Crystal & Case & Method & Remark & Result \\
\hline
clean Ru(0001) & (cyclopentadienyl)tris(dimethylamido)hafnium adsorbed on a full inhibitor layer of iodoethane (bound by EtI → C2H4* + I* + ½ H2; 2.5 per nm²), 1.57 nm² cell & transition-state theory on optB88-vdW//r2SCAN+rVV10 & not checked against measurements; with estimated vibrations & activation energy for molecular desorption from the Arrhenius equation at 250 °C 0.89 eV; log10 k_des (k_des in s⁻¹) for desorption of the intact molecule at 150 °C 8.5; log10 k_des (k_des in s⁻¹) for desorption of the intact molecule at 250 °C 10.6; log10 k_des (k_des in s⁻¹) for desorption of the intact molecule at 350 °C 11.9 \\
amorphous SiO2 with 4.1 OH per 100 Å² of surface & isopropoxodimethylaluminium adsorbed, 1.45 nm² cell & transition-state theory on HSE06-D3(BJ)//r2SCAN+rVV10 & not checked against measurements; one patch of a glass that a learned potential made; the reference surface relaxed to a lower form; the slab has a lower form & activation energy for molecular desorption from the Arrhenius equation at 250 °C 1.76 eV; log10 k_des (k_des in s⁻¹) for desorption of the intact molecule at 150 °C -0.4; log10 k_des (k_des in s⁻¹) for desorption of the intact molecule at 250 °C 3.6; log10 k_des (k_des in s⁻¹) for desorption of the intact molecule at 350 °C 6.3; log10 k_des (k_des in s⁻¹) for desorption of the intact molecule at 450 °C 8.3 \\
amorphous Si3N4, surface groups: 4.3 NH2/nm² + 4.3 NH/nm² & HfCl4 adsorbed on a full inhibitor layer of 1,2,4-triazole (bound by triazole + NH2* → C2H2N3* + NH3; 3.4 per nm²), less one molecule per cell,, 1.16 nm² cell & transition-state theory on ωB97M-V//r2SCAN+rVV10 & not checked against measurements; one patch of a glass that a learned potential made; the slab has a lower form; with estimated vibrations & activation energy for molecular desorption from the Arrhenius equation at 250 °C 2.23 eV; log10 k_des (k_des in s⁻¹) for desorption of the intact molecule at 150 °C -9.8; log10 k_des (k_des in s⁻¹) for desorption of the intact molecule at 250 °C -4.7; log10 k_des (k_des in s⁻¹) for desorption of the intact molecule at 350 °C -1.3 \\
clean W(110) & bis(acetylacetonato)dioxomolybdenum adsorbed, 1.48 nm² cell & transition-state theory on rev-vdW-DF2//r2SCAN+rVV10 & this method missed its lab check on desorption; the adsorbed molecule has a nearly broken bond & activation energy for molecular desorption from the Arrhenius equation at 250 °C 5.35 eV; log10 k_des (k_des in s⁻¹) for desorption of the intact molecule at 150 °C -41.9; log10 k_des (k_des in s⁻¹) for desorption of the intact molecule at 250 °C -29.7; log10 k_des (k_des in s⁻¹) for desorption of the intact molecule at 350 °C -21.5; log10 k_des (k_des in s⁻¹) for desorption of the intact molecule at 450 °C -15.5 \\
clean Cu(111) & RuO4 adsorbed on a full inhibitor layer of acetic acid (bound by AcOH → C2H3O2* + ½ H2; 6.7 per nm²), 1.48 nm² cell & transition-state theory on r2SCAN+rVV10 & not checked against measurements; the adsorbed precursor is ionized, so this holds only at about one per cell; with estimated vibrations & activation energy for molecular desorption from the Arrhenius equation at 250 °C 0.79 eV; log10 of the frequency factor for molecular desorption in s⁻¹ at 250 °C 15.4; log10 k_des (k_des in s⁻¹) for desorption of the intact molecule at 150 °C 5.9; log10 k_des (k_des in s⁻¹) for desorption of the intact molecule at 250 °C 7.8; log10 k_des (k_des in s⁻¹) for desorption of the intact molecule at 350 °C 9.0 \\
clean (100) surface of TiN & benzenethiol adsorbed, 1.16 nm² cell & transition-state theory on r2SCAN+rVV10 & not checked against measurements & activation energy for molecular desorption from the Arrhenius equation at 250 °C 1.11 eV; log10 of the frequency factor for molecular desorption in s⁻¹ at 250 °C 17.4; log10 k_des (k_des in s⁻¹) for desorption of the intact molecule at 150 °C 4.2; log10 k_des (k_des in s⁻¹) for desorption of the intact molecule at 250 °C 6.8; log10 k_des (k_des in s⁻¹) for desorption of the intact molecule at 350 °C 8.5; log10 k_des (k_des in s⁻¹) for desorption of the intact molecule at 450 °C 9.7 \\
clean Mo(110) & H2O adsorbed on a full inhibitor layer of aniline (bound by aniline → C6H6N* + ½ H2; 2.6 per nm²), 1.54 nm² cell & transition-state theory on r2SCAN+rVV10 & this method missed its lab check on layers' densities and losses & activation energy for molecular desorption from the Arrhenius equation at 250 °C 0.17 eV; log10 of the frequency factor for molecular desorption in s⁻¹ at 250 °C 13.8; log10 k_des (k_des in s⁻¹) for desorption of the intact molecule at 150 °C 11.8; log10 k_des (k_des in s⁻¹) for desorption of the intact molecule at 250 °C 12.2; log10 k_des (k_des in s⁻¹) for desorption of the intact molecule at 350 °C 12.5; log10 k_des (k_des in s⁻¹) for desorption of the intact molecule at 450 °C 12.6 \\
clean (001) surface of C54-type TiSi2 & tricarbonyl(trimethylenemethane)ruthenium adsorbed on a full inhibitor layer of (dimethylamino)trimethylsilane (bound by SiMe3(NMe2) → SiC3H9* + C2H6N*; 1.3 per nm²), less one molecule per cell,, 1.57 nm² cell & transition-state theory on rev-vdW-DF2//r2SCAN+rVV10 & not checked against measurements; the adsorbed molecule has taken so much charge that it has all but reacted; the slab has a lower form; with estimated vibrations & activation energy for molecular desorption from the Arrhenius equation at 250 °C 2.88 eV; log10 k_des (k_des in s⁻¹) for desorption of the intact molecule at 150 °C -15.2; log10 k_des (k_des in s⁻¹) for desorption of the intact molecule at 250 °C -8.6; log10 k_des (k_des in s⁻¹) for desorption of the intact molecule at 350 °C -4.1 \\
amorphous HfO2 with 6.7 OH per 100 Å² of surface & methoxo(methyl)bis(methylcyclopentadienyl)hafnium adsorbed on a full inhibitor layer of bis(dimethylamino)dimethylsilane (bound by SiMe2(NMe2)2 + H* → SiC4H12N* + C2H7N; 1.7 per nm²), less one molecule per cell,, 1.19 nm² cell & transition-state theory on ωB97M-V//r2SCAN+rVV10 & not checked against measurements; one patch of a glass that a learned potential made; with estimated vibrations & activation energy for molecular desorption from the Arrhenius equation at 250 °C 1.44 eV; log10 k_des (k_des in s⁻¹) for desorption of the intact molecule at 150 °C 1.6; log10 k_des (k_des in s⁻¹) for desorption of the intact molecule at 250 °C 4.9; log10 k_des (k_des in s⁻¹) for desorption of the intact molecule at 350 °C 7.1 \\
hydroxylated monoclinic ZrO2(-111) with 4.5 bridging OH nm⁻² & H2O adsorbed on a full inhibitor layer of aniline (bound by aniline + OH* → C6H6N* + H2O; 2.3 per nm²), 1.33 nm² cell & transition-state theory on HSE06-D3(BJ)//r2SCAN+rVV10 & r2SCAN+rVV10 missed its lab check on layers' densities and losses & activation energy for molecular desorption from the Arrhenius equation at 250 °C 0.77 eV; log10 k_des (k_des in s⁻¹) for desorption of the intact molecule at 150 °C 7.1; log10 k_des (k_des in s⁻¹) for desorption of the intact molecule at 250 °C 8.8; log10 k_des (k_des in s⁻¹) for desorption of the intact molecule at 350 °C 10.0; log10 k_des (k_des in s⁻¹) for desorption of the intact molecule at 450 °C 10.8 \\
AlN(0001) fully covered by NH2 and NH3 in a 3:1 ratio, one per top Al site & bis(2,4-dimethylpentadienyl)ruthenium adsorbed, 1.00 nm² cell & transition-state theory on ωB97M-V//r2SCAN+rVV10 & not checked against measurements; the polar slab has an unscreened field & activation energy for molecular desorption from the Arrhenius equation at 250 °C 0.74 eV; log10 k_des (k_des in s⁻¹) for desorption of the intact molecule at 150 °C 8.5; log10 k_des (k_des in s⁻¹) for desorption of the intact molecule at 250 °C 10.2; log10 k_des (k_des in s⁻¹) for desorption of the intact molecule at 350 °C 11.4; log10 k_des (k_des in s⁻¹) for desorption of the intact molecule at 450 °C 12.2 \\
clean Pt(111) & HfCl4 adsorbed on a full inhibitor layer of aniline (bound by aniline → aniline*; 1.8 per nm²), less one molecule per cell,, 1.67 nm² cell & transition-state theory on r2SCAN+rVV10 & not checked against measurements; with estimated vibrations & activation energy for molecular desorption from the Arrhenius equation at 250 °C 2.63 eV; log10 of the frequency factor for molecular desorption in s⁻¹ at 250 °C 17.2; log10 k_des (k_des in s⁻¹) for desorption of the intact molecule at 150 °C -14.2; log10 k_des (k_des in s⁻¹) for desorption of the intact molecule at 250 °C -8.2; log10 k_des (k_des in s⁻¹) for desorption of the intact molecule at 350 °C -4.1 \\
amorphous Al2O3 with 7.2 OH per 100 Å² of surface & ethanol adsorbed, 1.11 nm² cell & transition-state theory on r2SCAN+rVV10 & not checked against measurements; one patch of a glass that a learned potential made; the slab has a lower form & activation energy for molecular desorption from the Arrhenius equation at 250 °C 1.05 eV; log10 of the frequency factor for molecular desorption in s⁻¹ at 250 °C 17.2; log10 k_des (k_des in s⁻¹) for desorption of the intact molecule at 150 °C 4.7; log10 k_des (k_des in s⁻¹) for desorption of the intact molecule at 250 °C 7.1; log10 k_des (k_des in s⁻¹) for desorption of the intact molecule at 350 °C 8.7; log10 k_des (k_des in s⁻¹) for desorption of the intact molecule at 450 °C 9.9 \\
model Ru native oxide: disordered RuO2 overlayer on Ru(0001), 3.8 OH per nm² & tricarbonyl(trimethylenemethane)ruthenium adsorbed on a full inhibitor layer of acetic acid (bound by AcOH + OH* → C2H3O2* + H2O; 3.8 per nm²), 1.57 nm² cell & transition-state theory on rev-vdW-DF2//r2SCAN+rVV10 & not checked against measurements; its electronic state is in doubt; one patch of a glass that a learned potential made; with estimated vibrations & activation energy for molecular desorption from the Arrhenius equation at 250 °C 0.62 eV; log10 k_des (k_des in s⁻¹) for desorption of the intact molecule at 150 °C 10.1; log10 k_des (k_des in s⁻¹) for desorption of the intact molecule at 250 °C 11.6; log10 k_des (k_des in s⁻¹) for desorption of the intact molecule at 350 °C 12.5 \\
OH-terminated wz-CoO(0001), 5.7 bridge-bonded OH per nm², a model for cobalt's native oxide & bis(cyclopentadienyl)ruthenium adsorbed, 1.40 nm² cell & transition-state theory on optB88-vdW//r2SCAN+rVV10 & not checked against measurements; this method nearly closes the oxide's gap & activation energy for molecular desorption from the Arrhenius equation at 250 °C 0.67 eV; log10 k_des (k_des in s⁻¹) for desorption of the intact molecule at 150 °C 8.3; log10 k_des (k_des in s⁻¹) for desorption of the intact molecule at 250 °C 9.8; log10 k_des (k_des in s⁻¹) for desorption of the intact molecule at 350 °C 10.9; log10 k_des (k_des in s⁻¹) for desorption of the intact molecule at 450 °C 11.6 \\
amorphous Ta2O5 with 4.7 OH per nm² & tricarbonyl(2,3-dimethylbutadiene)ruthenium adsorbed, 1.27 nm² cell & transition-state theory on ωB97M-V//r2SCAN+rVV10 & not checked against measurements; one patch of a glass that a learned potential made; the slab has a lower form & activation energy for molecular desorption from the Arrhenius equation at 250 °C 1.08 eV; log10 k_des (k_des in s⁻¹) for desorption of the intact molecule at 150 °C 5.3; log10 k_des (k_des in s⁻¹) for desorption of the intact molecule at 250 °C 7.8; log10 k_des (k_des in s⁻¹) for desorption of the intact molecule at 350 °C 9.5; log10 k_des (k_des in s⁻¹) for desorption of the intact molecule at 450 °C 10.7 \\
amorphous TiO2 with 4.1 OH per 100 Å² of surface & MoO2Cl2 adsorbed on a full inhibitor layer of bis(dimethylamino)dimethylsilane (bound by SiMe2(NMe2)2 + H* → SiC4H12N* + C2H7N; 2.0 per nm²), less one molecule per cell,, 1.46 nm² cell & transition-state theory on r2SCAN+rVV10 & not checked against measurements; one patch of a glass that a learned potential made; with estimated vibrations & activation energy for molecular desorption from the Arrhenius equation at 400 °C 1.05 eV; log10 of the frequency factor for molecular desorption in s⁻¹ at 400 °C 17.3; log10 k_des (k_des in s⁻¹) for desorption of the intact molecule at 250 °C 7.2; log10 k_des (k_des in s⁻¹) for desorption of the intact molecule at 400 °C 9.5; log10 k_des (k_des in s⁻¹) for desorption of the intact molecule at 550 °C 10.9 \\
native oxide of molybdenum, modeled as amorphous MoO3 with 4.1 OH per nm² & HfCl4 adsorbed on a full inhibitor layer of acetic acid (bound by AcOH + OH* → C2H3O2* + H2O; 4.1 per nm²), less one molecule per cell,, 1.46 nm² cell & transition-state theory on HSE06-D3(BJ)//r2SCAN+rVV10 & not checked against measurements; a better pose may have been missed; a structure isn't fully relaxed; one patch of a glass that a learned potential made; the reference layer relaxed to a lower form; with estimated vibrations & activation energy for molecular desorption from the Arrhenius equation at 250 °C 1.19 eV; log10 k_des (k_des in s⁻¹) for desorption of the intact molecule at 150 °C 3.6; log10 k_des (k_des in s⁻¹) for desorption of the intact molecule at 250 °C 6.4; log10 k_des (k_des in s⁻¹) for desorption of the intact molecule at 350 °C 8.2 \\
Cu2O(100) model of the Cu native oxide, with 5.6 bridging OH sites per nm² & MoO2Br2 adsorbed, 1.43 nm² cell & transition-state theory on rev-vdW-DF2//r2SCAN+rVV10 & not checked against measurements; an electron probably moves on adsorption; its electronic state is in doubt & activation energy for molecular desorption from the Arrhenius equation at 250 °C 0.80 eV; log10 k_des (k_des in s⁻¹) for desorption of the intact molecule at 150 °C 8.1; log10 k_des (k_des in s⁻¹) for desorption of the intact molecule at 250 °C 10.0; log10 k_des (k_des in s⁻¹) for desorption of the intact molecule at 350 °C 11.2; log10 k_des (k_des in s⁻¹) for desorption of the intact molecule at 450 °C 12.1 \\